At the DFT-LDA level, the (100) ordered Cd₀.₆Zn₀.₄S₀.₄Te₀.₆ surface (Imm2, No. 44) (8.6 Å film) (remark: doubtful: it includes the strain energy of another functional's geometry) shows a γ_surf of 0.38 J/m2.
According to PET-MAD-S 1.6 (machine-learned potential), the (101̄0) Sb2 Si1 Zr6 surface (P6̄2m, No. 189) (13.0 Å film) has a γ_surf of 1.51 J/m2.
At the HSE06 hybrid DFT level, the (100) Pb1 Te2 surface (I4/mcm, No. 140) (3.4 Å film) (remark: doubtful: it includes the strain energy of another functional's geometry) shows a γ_surf of 0.37 J/m2.
At the r2SCAN meta-GGA level, the (110) C3 Hf4 N1 surface (P4/mmm, No. 123) (11.4 Å film) shows a γ_surf of 1.75 J/m2.
At the HSE06 hybrid DFT level, the (101) Mn1 Nb2 Ta2 surface (I4/mmm, No. 139) (12.4 Å film) (remark: doubtful: it includes the strain energy of another functional's geometry) shows a γ_surf of 3.03 J/m2.
According to PET-MAD-S 1.6 (machine-learned potential), the (110) Mo4 Nb1 W2 surface (Fmmm, No. 69) (3.9 Å film) has a γ_surf of 3.18 J/m2.
According to r2SCAN meta-GGA, the (001) Ba2 Mo1 O4 surface (I4/mmm, No. 139) (13.5 Å film) has a γ_surf of 0.50 J/m2.
According to GGA-PBEsol, the (001) surface of orthorhombic YFeO3 (Pnma) (7.7 Å film) has a γ_surf of 1.25 J/m2.